1. α-cristobalite SiO2(101) surface with 4.9 single silanol groups per nm², O atom (in a molecule with no bond to the surface; bonded to H and C; accepting 2 H bonds from O, donating an H bond to O) of intact adsorbed BuOH, coverage 0.61 per nm²: r²SCAN on r²SCAN+rVV10 geometries O Bader charge (ground state) -1.24 e, Q_Bader of O (final state, incl. core-hole charge) -0.76 e, change in adsorbate Bader electron population from the ground state to the core-hole state (overestimates electron transfer) 0.13
2. clean α-Al2O3(0001), surface O atom (bonded to 3 Al, and to Al of the adsorbate; 0.2 Å below the adsorbate-free surface's top heavy atom; one of 3 alike) beside intact adsorbed AlMe2(OiPr), coverage 0.73 per nm²: r²SCAN on r²SCAN+rVV10 geometries (remark: at best metastable, as a reacted form is lower) O Bader charge (ground state) -1.69 e, Q_Bader of O (final state, incl. core-hole charge) -0.98 e, range (max − min) of O 1s shifts over like atoms in the initial-state approximation 0.09 eV
3. monoclinic HfO2, Hf vacancy defect paired with H at an interstitial site, charge -3, atom: O with 1 H at 0.99 Å and 2 Hf at 2.07 to 2.15 Å, 1.0 Å from the defect: r2SCAN meta-GGA net Bader charge on O in the ground state -1.34 e, shift in the QTAIM atomic charge of O from its value in the defect-free crystal -0.05 e